[ωB97M-V/SMD//B3LYP-D4 with no outer waters] LaF₄(OH)²⁻ (aq), trigonal bipyramidal, S = 0: lowest Wiberg bond order from La to F = 0.44, highest Wiberg bond order from La to F = 0.47, Wiberg bond order from La to hydroxide = 0.53